Calculated properties

CoMn (Pm-3m, cubic) by PBEsol -> density of states within about 0.4 eV of the Fermi level 0.897 states/eV per atom, spin polarisation near the Fermi level 74.48 %, highest zone-centre vibration of the computed cell 319.6 cm⁻¹, largest spin moment on one atom 2.718 μB
Co2NiZnN (P4/mmm) by r2SCAN+rVV10 -> density of states within about 0.4 eV of the Fermi level 0.473 states/eV per atom, spin polarisation near the Fermi level -61.97 %, largest spin moment on one atom 1.391 μB
Ta6CN5 (P-31m, trigonal) by PBEsol -> density of states within about 0.4 eV of the Fermi level 0.257 states/eV per atom, shear modulus (Hill average) 218.1 GPa, Young's modulus (Hill average) 544.2 GPa, elastic constant C11 662.2 GPa, elastic constant C12 239.0 GPa, elastic constant C13 185.5 GPa
Mg6Hf2ZrIn3 (C2/m) by SCAN+rVV10 -> density of states within about 0.4 eV of the Fermi level 0.432 states/eV per atom
HfTiGe (Ima2, orthorhombic) by TM -> density of states within about 0.4 eV of the Fermi level 0.548 states/eV per atom, energy of mixing from Hf2Ge and Ti2Ge in the I4/mcm structure 22.79 meV/atom
In4AuSb5 (Imm2, orthorhombic) by rev-vdW-DF2 -> density of states within about 0.4 eV of the Fermi level 0.445 states/eV per atom
Pt2CuAl (P4/mbm, tetragonal), constrained to the Pt2PdAl lattice by AM05 -> density of states within about 0.4 eV of the Fermi level 0.391 states/eV per atom
NbMo3S2Se6 (P3m1, trigonal) by r2SCAN+D3(BJ)+SOC -> density of states within about 0.4 eV of the Fermi level 0.207 states/eV per atom
Sr3Al2Se6 (I4/mmm, tetragonal) by LAK -> density of states within about 0.4 eV of the Fermi level 0.076 states/eV per atom
FeGe (Pm-3m) by WC -> density of states within about 0.4 eV of the Fermi level 0.555 states/eV per atom
ZnInAl3 (Cm, monoclinic) by r2SCAN -> density of states within about 0.4 eV of the Fermi level 0.376 states/eV per atom
ordered La3P2Se0.5S0.5 (C2/m, monoclinic) by r2SCAN -> density of states within about 0.4 eV of the Fermi level 0.304 states/eV per atom, highest zone-centre vibration of the computed cell 276.2 cm⁻¹, energy of mixing from La3P2S and La3P2Se in the P-3m1 structure 2.599 meV/atom
In (R-3m, rhombohedral) by BEEF-vdW -> density of states within about 0.4 eV of the Fermi level 0.570 states/eV per atom
NiCoS2 (P-4m2), +0.5% uniaxial strain along [100] by rVV10 -> density of states within about 0.4 eV of the Fermi level 1.011 states/eV per atom, highest zone-centre vibration of the computed cell 320.6 cm⁻¹, largest spin moment on one atom 1.311 μB, energy relative to the unstrained cell 0.182 meV/atom, uniaxial stress, positive in tension 0.478 GPa
Ga7N3Sb4 (R3, rhombohedral) by MS2 -> density of states within about 0.4 eV of the Fermi level 0.154 states/eV per atom
Sc6As2PSb3 (C2/m, monoclinic) by HSE12 -> density of states within about 0.4 eV of the Fermi level 0.113 states/eV per atom
AlB2-type VB2 (P6/mmm, hexagonal) by LDA -> density of states within about 0.4 eV of the Fermi level 0.408 states/eV per atom
ScGe (P2_1/m, monoclinic) by vdW-DF2 -> density of states within about 0.4 eV of the Fermi level 0.597 states/eV per atom
Y4CuAg3Sn2 (Cm, monoclinic) by PBEsol -> density of states within about 0.4 eV of the Fermi level 0.678 states/eV per atom, highest zone-centre vibration of the computed cell 190.8 cm⁻¹
ordered Hf0.5Zr0.5PtSe2Te2 (Cm, monoclinic) by SCAN+rVV10 -> density of states within about 0.4 eV of the Fermi level 0.186 states/eV per atom, energy of mixing from HfPtSe2Te2 and ZrPtSe2Te2 in the P3m1 structure 0.080 meV/atom
CsRb3H4Po4 (Imm2) by vdW-DF-cx -> density of states within about 0.4 eV of the Fermi level 0.435 states/eV per atom
MgInZr8Au2 (I4/mmm, tetragonal) by r2SCAN+SOC -> density of states within about 0.4 eV of the Fermi level 0.782 states/eV per atom
ZnSi (Pnma, orthorhombic) by BLYP -> density of states within about 0.4 eV of the Fermi level 0.254 states/eV per atom
W3MoSi2C6 (P3m1) by MS-B86bl -> density of states within about 0.4 eV of the Fermi level 0.473 states/eV per atom
FeMo3Al2 (P3m1, trigonal) by PBEsol (remark: not the ground state) -> density of states within about 0.4 eV of the Fermi level 0.675 states/eV per atom, spin polarisation near the Fermi level 14.92 %, shear modulus (Hill average) 74.85 GPa, Young's modulus (Hill average) 199.4 GPa, highest zone-centre vibration of the computed cell 386.6 cm⁻¹, largest spin moment on one atom 1.609 μB
Mn3Pd2PtNi6 (C2/m) by HSE03 (remark: doubtful: the cell isn't fully relaxed) -> density of states within about 0.4 eV of the Fermi level 0.381 states/eV per atom, spin polarisation near the Fermi level -37.27 %, largest spin moment on one atom 4.271 μB, energy of mixing from MnPtNi2 and MnPdNi2 in the P4/mmm structure 4.171 meV/atom
TaNbPt8 (P4/m) by HSEsol+SOC -> density of states within about 0.4 eV of the Fermi level 0.660 states/eV per atom, energy of mixing from TaPt4 and NbPt4 in the I4/m structure -0.459 meV/atom
ZrGe3S2Se6 (Pm, monoclinic) by r2SCAN+D3(BJ) -> density of states within about 0.4 eV of the Fermi level 0.156 states/eV per atom
ZrMo4VN6 (R3, rhombohedral), constrained to the ZrNb4VN6 lattice by PBEsol -> density of states within about 0.4 eV of the Fermi level 0.588 states/eV per atom
Rb2TaF4 (I4/mmm, tetragonal), constrained to the Rb2VF4 lattice by r2SCAN+D3(BJ) -> density of states within about 0.4 eV of the Fermi level 0.635 states/eV per atom
Hf2TiTe3H6 (Cm, monoclinic) by vdW-DF-C09 -> density of states within about 0.4 eV of the Fermi level 0.191 states/eV per atom
CuSiSO2 (Pmc2_1, orthorhombic) by rVV10 -> density of states within about 0.4 eV of the Fermi level 0.283 states/eV per atom, spin polarisation near the Fermi level -27.68 %, shear modulus (Hill average) 15.86 GPa, Young's modulus (Hill average) 41.05 GPa, highest zone-centre vibration of the computed cell 898.2 cm⁻¹, largest spin moment on one atom 0.236 μB